{"compound": "180° DW on (010) in o-HfO₂ (Pca21)", "system": "with the tetragonal pattern reversed and the polar layers in register, which is locally Pbca, at +2% biaxial strain across the polar axis", "method": "r2SCAN+rVV10", "mean Hf bond length inside a domain [Å]": 2.163, "lav(Hf), domain wall [Å]": 2.160, "average Hf bond length at the saddle point of domain-wall motion [Å]": 2.152}